First-principles data

| Compound | System | Functional | Remark | Mean reaction energy (from zero up to this coverage) [eV] |
|---|---|---|---|---|
| Nb(110) slab, initially bare, with N surface coverage of 4.3 atoms per square nanometre | reaction N(g) → N(surface), 0.92 nm² surface cell | rev-vdW-DF2//r²SCAN+rVV10 | r2SCAN+rVV10 missed its lab check | -7.93 |
| mixed Br/F-terminated Si(100)-(2×1), made from the one-Br-per-dimer-atom surface by replacing 3.4 Br per nm² with F | reaction Br(surface) + 1/2 F2(g) → F(surface) + 1/2 Br2(g), 1.18 nm² surface cell | r²SCAN+rVV10 | this method missed its lab check on metals | -2.44 |
| initially clean diamond(100)-(2×1) with symmetric dimers after adsorption of 19.8 Cl atoms per nm² | reaction HCl(g) → Cl(surface) + 1/2 H2(g), 1.01 nm² surface cell | HSE06//r²SCAN+rVV10 | r2SCAN+rVV10 missed its lab check on metals; a rebuilt layer, which a real surface needn't reach; r2SCAN+rVV10's magnetism here may be an artefact | 0.53 |
| initially bare Rh(111), after adsorbing 16.1 S per nm² | reaction S(g) → S(surface), 0.75 nm² cell | r²SCAN+rVV10 | this method missed its lab check; a rebuilt layer, which a real surface needn't reach; r2SCAN+rVV10's magnetism here may be an artefact | -4.53 |
| Cl-substituted m-WO₃(001), initially bare, with 2.8 O per nm² removed and 2 Cl added for each | reaction O(surface) + Cl2(g) → 2 Cl(surface) + 1/2 O2(g), 1.08 nm² surface cell | RPBE//r²SCAN+rVV10 | not checked against measurements | 0.95 |
| (112̄0) face of 4H-SiC, initially bare, after uptake of 3.7 S per square nanometre | reaction H2S(g) → S(surface) + H2(g), 1.07 nm² surface cell | RPA@PBEsol//r²SCAN+rVV10 | r2SCAN+rVV10 missed its lab check on metals | -1.47 |
| initially bare Pd(111), after adsorbing 15.3 O per nm² | reaction O(g) → O(surface), 0.79 nm² cell | RPBE//r²SCAN+rVV10 | r2SCAN+rVV10 missed its lab check; a rebuilt layer, which a real surface needn't reach; its electronic state is in doubt; r2SCAN+rVV10's magnetism here may be an artefact | -3.21 |
| initially bare Cu₂O(111) after substitution of 0.8 O per nm², each by 2 Cl | reaction O(surface) + Cl2(g) → 2 Cl(surface) + 1/2 O2(g), 1.24 nm² surface cell | RPBE//r²SCAN+rVV10 | not checked against measurements; a rebuilt layer, which a real surface needn't reach; its electronic state is in doubt | -2.33 |